scheelite-type ErVO4 was studied in r²SCAN, where its ΔEf equals -3.30 eV per atom.

Within r²SCAN, monoclinic Sc5SiSe5 (space group C2/m, monoclinic) is found to have a ΔEf of -1.75 eV per atom.

orthorhombic Sm2Co3Ga9 (space group Cmcm, orthorhombic) was studied in r²SCAN, where its ΔEf equals -0.45 eV per atom.

orthorhombic ScAs5O14 (space group Pnma, orthorhombic) was studied in r²SCAN, where its ΔEf equals -1.50 eV per atom.

monoclinic NdGaTe2 (space group P2_1/m, monoclinic) was studied in r2SCAN+rVV10, where its ΔEf equals -1.17 eV per atom.

Within r2SCAN+rVV10, monoclinic CuMn3Br8 (space group C2/m, monoclinic) is found to have a ΔEf of -1.00 eV per atom.

tetragonal LaRuSi (space group P4/nmm, tetragonal) was studied in r²SCAN, where its ΔEf equals -0.84 eV per atom.

tetragonal ordered In0.75Ga0.25P (space group I-42m, tetragonal) was studied in r²SCAN, where its ΔEf equals -0.40 eV per atom.

trigonal SrMg2F6 (space group P-31m, trigonal) was studied in r²SCAN, where its ΔEf equals -3.95 eV per atom.

Within r²SCAN, Zr3ZnN (space group Cmcm) is found to have a ΔEf of -1.01 eV per atom.

tetragonal NaBa4Cd3 (space group P4/mmm, tetragonal) was studied in r²SCAN, where its ΔEf equals -0.28 eV per atom.

Within r²SCAN, PaHfCo2 (space group I4/mmm) is found to have a ΔEf of -0.07 eV per atom.